DFT results

We ran HSE06 on orthorhombic ScRb3Sb2 in Ibam, no. 72 and found that its calculated minimum direct band gap is 1.43 eV, its calculated E_gap with SO coupling is 1.41 eV and its calculated SOC-corrected minimum direct gap is 1.41 eV.